Computed values

| Crystal | Space group | System | Method | Result |
|---|---|---|---|---|
| Sc$_{2}$CS | R3m | biaxial ε$_{∥}$ = +2%, (0001) plane | GGA-PBEsol | strain-induced change in total energy 10.43 meV per atom; direction-averaged in-plane stress σ$_{ip}$ (positive for tension) 5.694 GPa |
| Sc2AlN3 | P-3m1 | +0.8% biaxial strain in the (0001) plane | GGA-PBEsol | strain-induced change in total energy 2.102 meV per atom; direction-averaged in-plane stress σ$_{ip}$ (positive for tension) 4.175 GPa |
| LaLuCu$_{2}$O$_{2}$Se$_{2}$ | P4mm | biaxial ε$_{∥}$ = +1%, (100) plane | r2SCAN+D4 | strain-induced change in total energy 1.792 meV per atom; direction-averaged in-plane stress σ$_{ip}$ (positive for tension) 1.693 GPa |
| Zn$_{2}$SnSiN$_{4}$ | I$\bar{4}$ | biaxial ε$_{∥}$ = -1%, (001) plane | GGA-PBEsol | strain-induced change in total energy 1.601 meV per atom; direction-averaged in-plane stress σ$_{ip}$ (positive for tension) -2.215 GPa |
| Cu$_{2}$SiS$_{3}$ | Cmc2$_{1}$ | uniaxial strain ∥ [100]: +1% | LDA | strain-induced change in total energy 0.621 meV per atom; stress along the uniaxial loading direction (positive for tension) 1.190 GPa |
| AlB2-type scandium diboride | - | biaxial ε$_{∥}$ = +1.6%, (0001) plane | PET-OMat-S (machine-learned potential) | strain-induced change in total energy 8.312 meV per atom; direction-averaged in-plane stress σ$_{ip}$ (positive for tension) 7.870 GPa |
| YNbN$_{2}$ | P6$_{3}$/mmc | +4.5% equibiaxial strain in (0001), other strain components zero | optB86b-vdW | strain-induced change in total energy 79.25 meV per atom; direction-averaged in-plane stress σ$_{ip}$ (positive for tension) 21.43 GPa |
| Sr$_{2}$Mg$_{3}$O$_{5}$ | Immm | uniaxial strain ∥ [001]: -0.8% | r²SCAN | strain-induced change in total energy 0.526 meV per atom; stress along the uniaxial loading direction (positive for tension) -1.646 GPa |
| trihafnium tetranitride | C2/m | biaxial ε$_{∥}$ = -0.75%, (001) plane | r²SCAN | strain-induced change in total energy 1.962 meV per atom; direction-averaged in-plane stress σ$_{ip}$ (positive for tension) -3.228 GPa |
| zinc-blende ZnS | - | biaxial ε$_{∥}$ = +1%, (111) plane | Stillinger-Weber (force field) | strain-induced change in total energy 1.164 meV per atom; direction-averaged in-plane stress σ$_{ip}$ (positive for tension) 0.924 GPa |
| CdZn$_{2}$Te$_{3}$ | Cc | biaxial ε$_{∥}$ = +0.75%, (001) plane | bond-order (force field) | strain-induced change in total energy 0.947 meV per atom; direction-averaged in-plane stress σ$_{ip}$ (positive for tension) 0.677 GPa |
| SrIrZn$_{2}$ | R3m | -4.5% equibiaxial strain in (0001), other strain components zero | SevenNet-l3i5 (machine-learned potential) | strain-induced change in total energy 69.13 meV per atom; direction-averaged in-plane stress σ$_{ip}$ (positive for tension) -12.07 GPa |
| ordered In0.25Ga0.25Al0.5N | R-3m, rhombohedral | +2% biaxial strain in the (0001) plane, other dimensions held | PET-OMat-S (machine-learned potential) | strain-induced change in total energy 13.20 meV per atom; direction-averaged in-plane stress σ$_{ip}$ (positive for tension) 10.19 GPa |
| zinc(II) oxide | I4cm | biaxial ε$_{∥}$ = -3%, (110) plane | r²SCAN | strain-induced change in total energy 18.18 meV per atom; direction-averaged in-plane stress σ$_{ip}$ (positive for tension) -7.268 GPa |
| scandium orthotantalate | C2/c | biaxial ε$_{∥}$ = -1.2%, (001) plane | GGA-PBEsol | strain-induced change in total energy 2.511 meV per atom; direction-averaged in-plane stress σ$_{ip}$ (positive for tension) -3.141 GPa |
| Ga2AlN3 | P3m1 | +3% uniaxial strain along [0001], other dimensions held | PET-MAD-S 1.6+D3(BJ) (machine-learned potential) | strain-induced change in total energy 12.63 meV per atom; stress along the uniaxial loading direction (positive for tension) 12.12 GPa |
| Cd$_{3}$Hg$_{2}$Zn$_{3}$S$_{8}$ | P3m1 | biaxial ε$_{∥}$ = -3%, (0001) plane | r²SCAN | strain-induced change in total energy 13.66 meV per atom; direction-averaged in-plane stress σ$_{ip}$ (positive for tension) -3.219 GPa |
| rhombohedral perovskite lanthanum aluminum oxide | - | biaxial ε$_{∥}$ = -3%, (0001) plane | SG4 | strain-induced change in total energy 28.97 meV per atom; direction-averaged in-plane stress σ$_{ip}$ (positive for tension) -14.67 GPa |
| MgCdSi$_{2}$P$_{4}$ | I$\bar{4}$ | biaxial ε$_{∥}$ = +2.4%, (001) plane | r²SCAN | strain-induced change in total energy 6.817 meV per atom; direction-averaged in-plane stress σ$_{ip}$ (positive for tension) 2.107 GPa |
| Pb$_{2}$Sn$_{2}$SeTe$_{3}$ | R3m | biaxial ε$_{∥}$ = -0.5%, (0001) plane | GGA-PBEsol | strain-induced change in total energy 0.337 meV per atom; direction-averaged in-plane stress σ$_{ip}$ (positive for tension) -0.342 GPa |
| MgZnTe$_{2}$ | Pmc2$_{1}$ | biaxial ε$_{∥}$ = +1.2%, (100) plane | OFR2 | strain-induced change in total energy 1.616 meV per atom; direction-averaged in-plane stress σ$_{ip}$ (positive for tension) 1.006 GPa |
| YZnPO | R$\bar{3}$m | sheared by +4.5% between the [1$\bar{1}$00] and [11$\bar{2}$0] axes | GGA-PBEsol | strain-induced change in total energy 6.233 meV per atom; shearing stress (τ) 2.765 GPa |
| Mg3BN3 | P4/mmm | -2.4% uniaxial strain along [001] | r²SCAN | strain-induced change in total energy 5.360 meV per atom; stress along the uniaxial loading direction (positive for tension) -6.771 GPa |
| α-PbO2 | Pbcn | +2.4% shear strain between [001] and [100] | PET-MAD-S 1.6 (machine-learned potential) | strain-induced change in total energy 1.314 meV per atom; shearing stress (τ) 1.281 GPa |
| cuprite dicopper oxide | - | sheared by +4.5% between the [110] and [001] axes | LDA | strain-induced change in total energy 0.280 meV per atom; shearing stress (τ) 0.171 GPa |
| SrBeSbH | P3m1 | +1.5% uniaxial strain along [0001] | r²SCAN | strain-induced change in total energy 1.000 meV per atom; stress along the uniaxial loading direction (positive for tension) 1.123 GPa |
| HfTi$_{2}$SiC$_{4}$ | P3m1 | +1.6% equibiaxial strain in (0001), other strain components zero | PET-OMat-S+D3(BJ) (machine-learned potential) | strain-induced change in total energy 7.467 meV per atom; direction-averaged in-plane stress σ$_{ip}$ (positive for tension) 5.725 GPa |
| copper indium selenide | P$\bar{4}$m2 | biaxial ε$_{∥}$ = -1.5%, (001) plane | r²SCAN | strain-induced change in total energy 2.299 meV per atom; direction-averaged in-plane stress σ$_{ip}$ (positive for tension) -1.004 GPa |
| pyrite-type stannic oxide | - | sheared by +2.25% between the [110] and [001] axes | GGA-PBEsol | strain-induced change in total energy 1.938 meV per atom; shearing stress (τ) 2.475 GPa |
| Al$_{3}$P$_{2}$As | P3m1 | uniaxial strain ∥ [1$\bar{1}$00]: +1.5% | GGA-PBEsol | strain-induced change in total energy 1.682 meV per atom; stress along the uniaxial loading direction (positive for tension) 1.751 GPa |
| Li$_{3}$TaSe$_{2}$Te$_{2}$ | Cmm2 | under uniaxial strain of +1.5% in the [010] direction, other dimensions fixed | r²SCAN | strain-induced change in total energy 0.406 meV per atom; stress along the uniaxial loading direction (positive for tension) 0.257 GPa |
| ZrRuFeSn | F-43m | +0.8% uniaxial strain along [110] | rMS-RPBEl | strain-induced change in total energy 0.827 meV per atom; stress along the uniaxial loading direction (positive for tension) 2.276 GPa |